compound & symmetry & case & method & remark & result \\
\hline
magnesium monoxide & Fm$\bar{3}$m & B in an interstitial position, q = +3 & DFT (r2SCAN) & - & d(B–O) for the 4 closest O atoms 1.49 Å; k$_{stretch}$(B–O) for the 4 nearest O atoms 8.3 eV/Å²; d(B–Mg) for the 4 closest Mg atoms 2.17 Å; k$_{stretch}$(B–Mg) for the 4 nearest Mg atoms 8.5 eV/Å² \\
2,2,6,6-tetramethyl-3,5-heptanedione (enol) adsorbed on α-cristobalite SiO2(101) with 2.4 OSiMe3 and 2.4 OH per nm² & - & adsorbed without dissociation, 0.61/nm² & RPBE-D3//r2SCAN+rVV10 & not checked against measurements; one of several forms of this termination & adsorption energy (negative if bound) -0.70 eV \\
HfSiO4 & I41/amd & vacancy of Si, charge +1, spin 3/2, about Cs symmetry, nucleus: O with 2 Hf at 2.06 to 2.12 Å and 1 O at 2.19 Å, with the most spin & DD-PBE0 on HSE06 geometries & this charge is never the stable one; a lower, rearranged state exists; the state is in doubt; the ground state is unsure & isotropic hyperfine parameter a for ¹⁷O -18.8 MHz; anisotropic ¹⁷O hyperfine coupling constant b (A∥ = a + 2b) -43.3 MHz; ¹⁷O C$_Q$ -14.9 MHz; local spin population from Voronoi analysis 0.866 electrons \\
gas-phase dissociation ZnMe(OMe) → ZnMe + OCH3 & - & - & B2GP-PLYP-D3(BJ)//ωB97X-D3(BJ) & not checked against measurements & BDE(0 K) 3.73 eV \\